First-principles data

According to r2SCAN+D3(BJ), Ag₂BaSiSeS₃ (space group Cm, no. 8) has an alloy formation enthalpy from the I-42m parent compounds BaAg₂SiSe₄ and BaAg₂SiS₄ of 3.891 meV atom⁻¹. At the MS1 level, BaAg2SiSe2S2 (space group Fmm2) (remark: doubtful: the cell and its end members may not have kept one structure) shows an alloy formation enthalpy from the I-42m parent compounds BaAg₂SiSe₄ and BaAg₂SiS₄ of 5.015 meV atom⁻¹.